Calculated properties

We ran optB86b-vdW on a (010) slab of MoTi3N2 in Imm2, orthorhombic (8.3 Å film) and found that its DOS within ~0.2 eV of E_F is 0.880 states/eV per atom.
When a (110) film of AlCu (about 8 Å thick, with In for the outermost Al) is calculated with PBE, the work function is 4.05 eV.
When a (11-20) slab of AlN (4.7 Å film) is calculated with r²SCAN+D4, the VBM depth below vacuum is 5.51 eV. When AlN (P63mc) is measured, the ionisation energy is 9.5 eV (air-exposed epitaxial film, unchanged after sputter and anneal, synchrotron ARUPS).
We ran MACE-MPA-0 (machine-learned potential) on Ba2Sr2Zr2SnPbO12 in P-4m2 and found that its formation energy from the elements is -2.72 eV/atom.
We ran PBE+D3 on a (11-20) slab of ordered Cd0.5Zn0.5S in P3m1, trigonal (7.9 Å film) and found that its electron affinity (EA) is 4.01 eV.
When a thin film exposing the (010) face of CoFe2 (about 8 Å thick ({110} on the underlying cubic axes)) is calculated with r2SCAN, the net magnetic moment μ is 2.45 μ_B/atom.
When WRe3S4Se4 in R3m, rhombohedral is calculated with MACE-MPA-0 (machine-learned potential) (remark: doubtful: it includes the strain energy of another functional's geometry), the ΔH_mix relative to WSSe (R3m) and ReSSe (R3m) is -61.06 meV/atom.
We ran PBE+D3(BJ) on C at the N position (site 3 of 4) in ordered In0.25Ga0.75N in P3m1, trigonal (25% C) (remark: doubtful) and found that its total spin magnetic moment of the cell is 0.202 Bohr magnetons and its highest spin magnetic moment among all atomic sites is 0.097 Bohr magnetons.
We ran r2SCAN on Fe at the Ga position (site 2 of 2) in ordered In0.5Ga0.5As0.75Sb0.25 in R3m, rhombohedral (1 in 8) (remark: doubtful: it includes the strain energy of another functional's geometry) and found that its substitutional energy is 1.61 eV.
When a (100) slab of Sn3Mg2O8 in C2/m, monoclinic (9.9 Å film) is calculated with PBE+D3(BJ), the electron affinity (EA) is 4.06 eV.
We ran PBE on TaMoCN in P3m1 and found that its DOS within ~0.4 eV of E_F is 0.344 states/eV per atom.
We ran MACE-MPA-0 (machine-learned potential) on Ru2NbTi in P4/mmm, tetragonal and found that its softest optical mode frequency at q = 0 (negative if unstable) is 108.0 cm-1.
When a 2D sheet of ordered Hf0.25Zr0.75SeTe is calculated with HSE06 (remark: doubtful: it includes the strain energy of another functional's geometry), the mixing energy relative to isostructural HfSeTe and ZrSeTe sheets is -0.140 meV/atom.
We ran PBEsol on a (110) slab of AlCuCo in F-43m, cubic (5.8 Å film) and found that its net magnetic moment μ is 0.24 μ_B/atom.
When a neutral vacant Se site (site 1 of 5) in Hf3SSe5 in Cm, monoclinic (27-atom cell, from the pure elements) is calculated with r²SCAN+D3(BJ), the formation energy E_f is 4.01 eV.
We ran HSE06 on a (11-20) slab of Bi2Mg2Ca in P-3m1, trigonal (7.2 Å film) and found that its electron affinity (EA) is 3.67 eV.